First-principles data

formula  space group  system  theory  net spin within the atom's Voronoi cell [electrons]
HfZrO₄ (hafnium zirconium oxide)  Pc  carbon–nitrogen defect pair (CO–NO), polar orthorhombic phase, Hf and Zr in alternate (001) planes, charge 0, spin 1/2, on the O site with 2 Hf and 2 Zr at a mean 2.19 Å and the O site with 2 Hf and 2 Zr at a mean 2.19 Å, about C1 symmetry, nucleus: Hf with 6 O at 2.02 to 2.22 Å and 1 N at 2.41 Å, 3.63 Å from the atom with the most spin  DD-PBE0 on HSE06 geometries  0.024